Calculated properties

- three-coordinated Si bonded to one Ge, one O and one Si near the interface of HfO2/SiO2 on Si0.75Ge0.25(001) biaxially strained to Si, 0.6 Å into the Si0.75Ge0.25 from interface 1, the upper (001) face of Si0.75Ge0.25 against SiO2, total charge 0, reaction: Si-H + NH3 → Si-NH2 + H2: HSE06 (remark: one path at one site in one model; the molecule starts bonded to another atom; an end point may not be fully relaxed; more than one step, with one saddle converged; not checked against measurements) activation energy of the forward reaction 3.78 eV
- SiO2 on Si0.75Ge0.25(110) strained to Si, Si dangling bond (backed by three Si, a centre of the Pb family) near the interface, 0.9 Å into the Si0.75Ge0.25 from interface 1, total charge 0, reaction: Si• + H2 → Si-H + H: HSE06 (remark: one path at one site in one model; the released atom ends up bonded, not free; the reactants have a lower arrangement; this method missed its lab check) activation energy of the forward reaction 0.89 eV
- a C dangling bond (backed by three Si) near the interface of SiO2 on 4H-SiC(1-100), 0.2 Å into the 4H-SiC from interface 1, total charge 0, reaction: C• + H2 → C-H + H: HISS (remark: one path at one site in one model; the same calculation in HSE06 missed its lab check) activation energy of the forward reaction 0.58 eV, reverse barrier 0.59 eV, energy difference between final and initial states, E_f − Ei 0.00 eV
- oxygen atom at a regular site near the amorphous SiO2/amorphous InGaZnO4 interface, structural model 2, 4.4 Å into the amorphous InGaZnO4 from interface 2, total charge +1, reaction: O-H → H on another O, sought towards the channel's middle: HSE06 (remark: one path at one site in one model; not checked against measurements) activation energy of the forward reaction 0.91 eV, reverse barrier 0.03 eV, energy difference between final and initial states, E_f − Ei 0.88 eV
- near-interfacial V_O in an amorphous Al2O3/InGaZnO4 bilayer, both layers amorphous, 0.6 Å into the amorphous Al2O3 from interface 1, total charge +2, reaction: H in the O vacancy + H on a nearby anion → the vacancy + H2: HISS (remark: one path at one site in one model; not checked against measurements) activation energy of the forward reaction 1.45 eV, reverse barrier 0.78 eV, energy difference between final and initial states, E_f − Ei 0.67 eV
- three-coordinated Si defect (2 × Si, 1 × O neighbors) near the interface of Si(001) with a SiO2/HfO2 stack, SiO2 next to the Si, 0.5 Å into the Si from interface 4, the lower (001) face of Si against SiO2, total charge 0, reaction: Si-H + H′2 → Si-H′ + HH′: HISS (remark: one path at one site in one model; the reactants have a lower arrangement; the same calculation in HSE06 missed its lab check) activation energy of the forward reaction 1.81 eV, energy difference between final and initial states, E_f − Ei -0.64 eV
- an O vacancy near the interface of Si4O5N2 on Si(001), 0.3 Å into the amorphous Si4O5N2 from interface 1, total charge 0, reaction: Si-Si + NH3 → Si-NH2 + H-Si: r2SCAN+rVV10 (remark: one path at one site in one model; an end point may not be fully relaxed; more than one step, with one saddle converged; not checked against measurements) activation energy of the forward reaction 2.04 eV, reverse barrier 2.71 eV
- a Si dangling bond (backed by two Si and one O) near the interface of SiO2 on Si(001) (model 3), 0.7 Å into the Si from interface 2, total charge 0, reaction: Si• + H2O → Si-OH + H: HISS (remark: one path at one site in one model; the released atom ends up bonded, not free; an end point may not be fully relaxed; more than one step, with one saddle converged; not checked against measurements) activation energy of the forward reaction 0.06 eV
- three-Ga-backed N dangling-bond trap near Si3N4 on polar-face GaN, 0.8 Å into the GaN from interface 2, the N face, (000-1), of GaN against Si3N4, total charge +1, reaction: N-H + H on an anion → bare N + H2: HSE06 (remark: one path at one site in one model; more than one step, with one saddle converged; a lower spin state wasn't relaxed; not checked against measurements) activation energy of the forward reaction 5.99 eV
- an O vacancy near the interface of amorphous HfO2 on amorphous InGaZn4O7, 6.6 Å into the amorphous InGaZn4O7 from interface 2, total charge +2, reaction: H in the O vacancy + H on a nearby anion → the vacancy + H2: HISS (remark: one path at one site in one model; not checked against measurements) activation energy of the forward reaction 1.81 eV, reverse barrier 0.85 eV, energy difference between final and initial states, E_f − Ei 0.96 eV
- near-interface trivalent silicon (two Si back bonds, one O back bond), Al2O3 on Si(001), 0.6 Å into the Si from interface 1, the upper (001) face of Si against Al2O3, total charge 0, reaction: Si-H → bare Si + H in a nearby bond: RPBE (remark: one path at one site in one model; more than one step, with one saddle converged; the same calculation in HSE06 missed its lab check) activation energy of the forward reaction 2.65 eV, reverse barrier 0.74 eV
- N vacancy in the near-interface region of Si3N4 on polar-face Al0.25Ga0.75N, 1.4 Å into the Al0.25Ga0.75N from interface 1, the metal face, (0001), of Al0.25Ga0.75N against Si3N4, total charge +2, reaction: H in the N vacancy → the vacancy + H on a nearby anion: HSE06 (remark: one path at one site in one model; not checked against measurements) activation energy of the forward reaction 2.33 eV
- host-network oxygen near the interface of a-In2O3 covered by a-HfO2, 0.6 Å into the amorphous In2O3 from interface 1, total charge +1, reaction: O-H → H on another O, sought towards the channel's middle: HISS (remark: one path at one site in one model; not checked against measurements) activation energy of the forward reaction 0.48 eV, reverse barrier 0.64 eV, energy difference between final and initial states, E_f − Ei -0.16 eV
- near-interfacial V_O in an amorphous HfO2/In3GaZn2O8 bilayer, both layers amorphous, 0.5 Å into the amorphous In3GaZn2O8 from interface 1, total charge +1, reaction: H in the O vacancy → the vacancy + H on a nearby anion: HSE06 (remark: one path at one site in one model; not checked against measurements) activation energy of the forward reaction 1.41 eV
- regular As-As bond near the Al2O3/As-terminated In0.5Ga0.5As(001) interface, 1.2 Å into the In0.5Ga0.5As from interface 2, the lower As-terminated (001) face of In0.5Ga0.5As against Al2O3, total charge 0, reaction: As-As + H2O → As-OH + H-As: r²SCAN (remark: one path at one site in one model; an end point may not be fully relaxed; a doubtful saddle; no saddle lies above both ends; more than one step, with one saddle converged; the path dips below its start; not checked against measurements) activation energy of the forward reaction 0.58 eV
- Si3≡Si• dangling bond near the HfO2/Si(001) interface, 0.6 Å into the Si from interface 1, the upper (001) face of Si against HfO2, total charge 0, reaction: Si• + H2 → Si-H + H: r²SCAN (remark: one path at one site in one model; the released atom ends up bonded, not free; the same calculation in HSE06 missed its lab check) activation energy of the forward reaction 1.03 eV, reverse barrier 0.74 eV, energy difference between final and initial states, E_f − Ei 0.30 eV
- interfacial Ge dangling bond (Si₂Ge back-bonds) at SiO2 on unstrained Si0.25Ge0.75(001), 1.4 Å into the Si0.25Ge0.75 from interface 1, total charge 0, reaction: Ge• + HF → Ge-F + H: RPBE (remark: one path at one site in one model; the released atom ends up bonded, not free; not checked against measurements) activation energy of the forward reaction 1.48 eV
- a regular O atom near the interface of amorphous Al2O3 on amorphous InGaZn4O7, 0.4 Å into the amorphous Al2O3 from interface 2, total charge +1, reaction: O-H → H on another O, sought towards the channel's middle: HSE06 (remark: one path at one site in one model; not checked against measurements) activation energy of the forward reaction 0.34 eV, reverse barrier 0.61 eV, energy difference between final and initial states, E_f − Ei -0.27 eV
- an O vacancy near the interface of amorphous HfO2 on amorphous InGaZnO4, 2.0 Å into the amorphous InGaZnO4 from interface 2, total charge 0, reaction: the O vacancy + H2 → 2 H on its cations: HSE06 (remark: one path at one site in one model; not checked against measurements) activation energy of the forward reaction 0.89 eV, reverse barrier 1.14 eV, energy difference between final and initial states, E_f − Ei -0.25 eV